Computed values

Crystal & Space group & Functional & Result & observed \\
\hline
GaGeTe & P6$_{3}$mc & r²SCAN+D4 & magnetization M 0.0 Bohr magnetons per atom & - \\
CuAu-ordered CuAlSe$_{2}$ & - & HSE06 & calculated smallest direct band-gap energy E$_{g}$,dir 1.95 eV & CuAlSe2 (chalcopyrite, I-42d): band gap 2.67 eV (298 K) \\